electron-impact cracking of NH2Br gas to NH2⁺ + Br + 2e⁻; r2SCAN-D4//ωB97X-D3(BJ) (remark: not checked against measurements); thermochemical reaction threshold ΔE(0 K) 13.14 eV
an O vacancy with added NH near the interface of amorphous Al2O3 on amorphous InGaZnO4, 6.4 Å into the amorphous InGaZnO4 from interface 1; HISS (remark: one site in one model; not checked against measurements); NH binding energy (positive = bound) vs. the free radical, charge state +1 before and after 2.54 eV; NH binding energy (positive = bound) vs. the free radical, charge state 0 before and after 3.79 eV; binding energy of NH relative to the free radical (Fermi energy at the a-InGaZnO4 conduction-band minimum, positive if favourable) 3.79 eV
gaseous TaMeCl3⁺, cation of: trichloro(methyl)tantalum; ωB97M-V//ωB97X-D3(BJ); spin multiplicity of the ground state 1
an isolated pair of neutral Cr and Y atoms, lowest electronic state found, relative to the separate atoms; scalar-relativistic r2SCAN (remark: not checked against measurements); interaction energy at a separation of 0.6 Å 886.5 eV; interaction energy at a separation of 0.7 Å 522.9 eV; interaction energy at a separation of 0.8 Å 304.9 eV; interaction energy at a separation of 0.9 Å 180.2 eV; interaction energy at a separation of 1 Å 110.5 eV; interaction energy at a separation of 1.1 Å 67.70 eV
5-layer stack of BN in Ab Bc Ab Ba Ab stacking, stacking sequence read from the bottom up, capital letters denote anions; rev-vdW-DF2 with spin-orbit coupling (remark: not checked against measurements); valence-band maximum (VBM) energy referenced to the upper vacuum level, at a fraction 0.93 of the path from Γ to K -6.036 eV; projected weight of the highest-energy valence band state on layer 1 from the bottom 0.00 %; projected weight of the highest-energy valence band state on layer 2 from the bottom 1 %; projected weight of the highest-energy valence band state on layer 3 from the bottom 20 %; projected weight of the highest-energy valence band state on layer 4 from the bottom 44 %; projected weight of the highest-energy valence band state on layer 5 from the bottom 35 %
ZrSiO4 (amorphous), reaction Si-O + H2O → Si-OH + H-O of one molecule with one Si-O bond, at one 1.64 Å bond picked as typical, with the attacked Si bonded to 4 O, and the leaving O to 1 Si and 2 Zr at angles of 113° and 132° to the bond, in the product; r2SCAN+rVV10 (remark: a learned potential made the glass; other bonds change too); distance of the departing oxygen atom from the attacked silicon atom 2.58 Å; Si···O separation of the attacked centre and the guest molecule's O 1.88 Å; r(O_mol···H_transferred) 3.86 Å; distance of the transferred hydrogen atom from the leaving oxygen atom 0.97 Å
vacancy left by removing one Ta atom from the Si/Ta-terminated (110) surface of CuAl2-type Ta2Si, bulk-truncated surface, most stable termination; GGA-PBEsol (remark: the same calculation in r2SCAN missed its lab check on pure metals' adatoms; a lower path may exist; this ideal face wouldn't be stable in equilibrium); E_m (⊥ [001]) 5.05 eV; diffusion activation energy normal to [001], including the defect formation energy, for the stoichiometric crystal at 300 °C 5.22 eV
gaseous MnCl(CO), name: carbonylchloromanganese; binary-encounter-Bethe (BEB) theory on Hartree-Fock orbitals with an ωB97M-V threshold (remark: not checked against measurements; Hartree-Fock's electronic state may differ from DFT's); electron-impact ionisation rate coefficient for Maxwellian electrons at kT = 2 eV 3.1e-16 m³/s; electron-impact ionisation rate coefficient for Maxwellian electrons at kT = 3 eV 2e-15 m³/s; electron-impact ionisation rate coefficient for Maxwellian electrons at kT = 5 eV 1.2e-14 m³/s; electron-impact ionisation rate coefficient for Maxwellian electrons at kT = 10 eV 6e-14 m³/s
2,3-dimethyl-1,3-butadiene adsorbed on α-cristobalite SiO2(101) with 4.9 single silanols per nm², coverage 0.61 per nm², intact; r2SCAN+rVV10; E_def(surface) 0.08 eV; E_def(adsorbate) 0.01 eV; E_int between the deformed adsorbate and surface -0.70 eV; dispersion component of the adsorption energy from the nonlocal correlation functional -0.30 eV
H-terminated Si(100)-(2×1) (one H per dimer atom), etch step (*Si)2(*SiH)SnH + HCl(g) → (*Si)2SnHCl + *SiH2 (HCl breaking the Sn-Si dimer bond; Sn in place of the reacting Si atom), periodic slab with a lateral area of 1.18 nm²; r2SCAN+rVV10; out-of-plane dipole change per cell at the transition state (relative to the surface before reaction, positive outwards) -0.46 e Å; Hirshfeld atomic charge q(Sn) of the reacting atom at the TS 0.29 e; Hirshfeld atomic charge q(Si) of the reacting atom at the TS 0.11 e; Hirshfeld atomic charge q(Cl) of the reacting atom at the TS -0.25 e; Hirshfeld atomic charge q(H) of the reacting atom at the TS -0.04 e; outward supercell dipole with surface-bound products minus that of the starting surface -0.30 e Å
CoSi2(111) (bare, Si-Co-Si termination), N atom (in C8H24N4Ta; bonded to 2 C and Ta; one of 3 alike) of reacted Ta(NMe2)5 (split into C8H24N4Ta (on Co and Si) and C2H6N (on Si)), areal coverage of 0.91 per square nanometer; PBEsol ΔSCF on r2SCAN+rVV10 geometries (remark: not checked against measurements; other products may be lower); N 1s binding energy shift relative to the average over inequivalent N atoms bonded to 2 C and Ta in gas-phase Ta(NMe2)5, with the work function of the adsorbate-free surface added 0.38 eV
BH3 adsorbed on the Ir(111) surface; rev-vdW-DF2 (remark: this method missed its lab check); adsorption energy E_ads (negative = bound) -2.78 eV
MgSiO3 (amorphous), reaction Si-O + HF → Si-F + H-O of one molecule with one Si-O bond, one scissile bond of 1.62 Å chosen for a low-energy product, 4 O around the attacked Si, 1 Si and 2 Mg around the leaving O at 91° and 170° to the scissile bond; PBE0-D3(BJ) on r2SCAN+rVV10 geometries (remark: a learned potential made the glass); calculated band gap at Γ of the host cell before the molecule is added 6.18 eV
bixbyite In2O3, beryllium atom occupying an indium lattice site (Be_In), 6-fold O-coordinated In site, mean distance 2.19 Å, total magnetic moment 1 μB for q = 0 and 0 μB for q = -1; r2SCAN meta-GGA (remark: the same atoms are lower as another defect; such energies were too low in their lab check); vertical transition energy for radiative electron capture, initial charge state 0 0.23 eV
interstitial O in amorphous InGaZnO4, at a site where it rests at charge 0 as a peroxide ion, with O bonded to Ga at 1.99 Å, Zn at 2.06 Å, In at 2.30 Å, and O bonded to Zn at 1.99 Å, Zn at 2.20 Å; r2SCAN meta-GGA (remark: a learned potential made the glass; not checked against measurements, and a related check on crystals missed; one site in one model); E(0/2-) - E_VBM 0.14 eV
fivefold site on the (01-12) surface of GaF3, reaction Ga* + F* + HNMe2(g) → Ga(NMe2)* + HF(g) at a top Ga atom (originally bonded to 5 F), lateral cell area of 2.01 nm²; r2SCAN+rVV10 (remark: not checked against measurements; a state may be metastable; a structure isn't fully relaxed; its electronic state is in doubt); reaction energy for uptake of the ligand 1.49 eV
cubic ZnSe (F-43m), (111) CTB, rotational twin, 3% compressive strain normal to the plane, including the work against the corresponding constant stress, periodic images 35 Å apart; HSE06 on r2SCAN geometries (remark: not checked against measurements; a shift away from the gap comes only from the repetition); calculated band-gap shrinkage -0.014 eV; valence band maximum relative to that of the perfect crystal -0.006 eV; conduction-band-edge shift with respect to the defect-free crystal, ΔE_CBM 0.008 eV
Cl on O's site in amorphous In-Ga-Zn oxide (In:Ga:Zn = 5:1:3), at an O site originally bonded to Ga at 1.79 Å, Zn at 1.88 Å, In at 2.10 Å; HSE06 hybrid DFT (remark: a learned potential made the glass; not checked against measurements; one site in one model); V_O filling energy per ½Cl2 (charge 0 vacant, +1 occupied, ε_F at the CBM, negative if energy is released) -1.28 eV; V_O filling energy per ½Cl2 (charge +2 vacant, +1 occupied, ε_F at the CBM, negative if energy is released) -0.58 eV
cubic BAs (F-43m), C on As's site, charge -1, atom: B with 1 C at 1.73 Å and 3 As at 2.14 Å, 1.7 Å from the defect; PBEsol ΔSCF on r2SCAN geometries (remark: such values missed their lab check, which had only other elements); B 1s core-level binding energy shift from the defect-free crystal -0.14 eV
wurtzite-structure AlN containing 4.17 at.% zinc and 4.17 at.% zirconium relative to total cations, zero stress, one Al44Zn2Zr2N48 SQS supercell, coherent switching path through the planar layered-hexagonal structure; HSE06 on r2SCAN+rVV10 geometries (remark: not checked against measurements); ΔE_sw (switching barrier) 205.0 meV per formula unit
amorphous Si3N4, surface groups: 4.3 NH2/nm² + 4.3 NH/nm², reaction N-H* + Ru(EtCp)(dmpd) → N-Ru(EtCp)* + Hdmpd (Ru(EtCp)(dmpd) = (2,4-dimethylpentadienyl)(ethylcyclopentadienyl)ruthenium), 10 Pa gas pressure, 1.16 nm² cell; transition-state theory on HSE06-D3(BJ)//r2SCAN+rVV10 (remark: r2SCAN+rVV10 missed its lab check on sticking probabilities; crowded by its periodic images; its edge-sharing tetrahedra may be unusually reactive; one patch of a glass that a learned potential made; the product can fall back, so it assumes a further step that takes 1 s; the saddle may be that of another motion; the slab has a lower form); lg(r_net / s⁻¹) per site, competing pathways excluded, T = 150 °C -12.2; lg(r_net / s⁻¹) per site, competing pathways excluded, T = 250 °C -9.1; lg(r_net / s⁻¹) per site, competing pathways excluded, T = 350 °C -6.9; lg(r_net / s⁻¹) per site, competing pathways excluded, T = 450 °C -5.2
wurtzite ZnO, manganese atom occupying a zinc lattice site (Mn_Zn), charge +1, spin 2, about Cs symmetry, nucleus: O with 1 Mn at 1.94 Å and 3 Zn at 2.00 to 2.02 Å, 1.94 Å from the atom with the most spin; HSE06 hybrid DFT; ¹⁷O HFC principal value A_ii (lowest in magnitude) -6.24 MHz; intermediate-magnitude principal value of the ¹⁷O hyperfine tensor -10.6 MHz; ¹⁷O principal hyperfine coupling constant (largest in magnitude) -13.1 MHz; core-polarization contribution to the ¹⁷O isotropic hyperfine coupling constant 1.96 MHz
the gas-phase ion-pair formation e⁻ + RhF(CO)3 → Rh(CO)3⁺ + F⁻ + e⁻; r2SCAN-D4//ωB97X-D3(BJ) (remark: not checked against measurements); thermochemical reaction threshold ΔE(0 K) 8.75 eV
adsorbed layer of ethylbenzene (PhEt) molecules on the (0001) face of Ru, 1.02 nm² cell, PhEt: ethylbenzene; r2SCAN+rVV10//rev-vdW-DF2 (remark: not checked against measurements); mean energy of adsorption per adsorbed species at 1.0 nm⁻² (more negative = stronger binding, zero = unbound) -3.04 eV; mean energy of adsorption per adsorbed species at 2.0 nm⁻² (more negative = stronger binding, zero = unbound) -2.55 eV; mean energy of adsorption per adsorbed species at 2.9 nm⁻² (more negative = stronger binding, zero = unbound) -1.84 eV